Simulation summary

According to PBEsol, tetragonal Ni8Li [I4/mmm] has a cell volume per atom of 10 Å³ per atom. At the PBEsol level, orthorhombic In2GaP3 [Immm] shows a cell volume per atom of 19 Å³ per atom.